transition state of the gas-phase ligand metathesis of GaHF2 with SiH4 yielding GaH2F and SiH3F, via the spin-singlet route / ωB97X-D3(BJ) / Ga-F distance (breaking bond) 1.93 Å / Mayer bond order of the breaking Ga–F bond 0.48 / Si-H distance (breaking bond) 1.72 Å / Mayer bond order of the breaking Si–H bond 0.48 / Ga-H distance (forming bond) 1.69 Å / forming-bond Ga-H Mayer BO 0.47
gas-phase ligand-exchange reaction GaH2F + SiH4 → GaH3 + SiH3F / ωB97X-D3(BJ) / length of the reacting Ga–F bond in the first reactant 1.76 Å / Mayer bond order of the reacting Ga-F bond in the first reactant 0.95 / Hirshfeld charge q_Ga in reactant 1 0.54 e / Si–H bond length (reacting bond, second reactant) 1.48 Å / Si–H Mayer bond order in the second reactant (reacting bond) 0.96 / Si Hirshfeld charge (reactant 2) 0.29 e